HSE06+D3(BJ) predicts that an atomically thin sheet of Pd2SSeTe2 (space group P3m1) (3 monolayers) has a D(E) averaged from about 0.2 eV below to about 0.2 eV above E_F of 0.302 states/eV per atom.
r²SCAN gives a Sc dopant on a Hf site (Sc_Hf) in Al5HfNi (space group P4/mmm) (1/4 substitution) an a-axis lattice constant of 4.104 Å, a c-axis lattice parameter of 6.628 Å, a mean dopant-site bond length (CN = 12) of 2.874 Å and a ΔV_atom/V_atom of 0.201 %.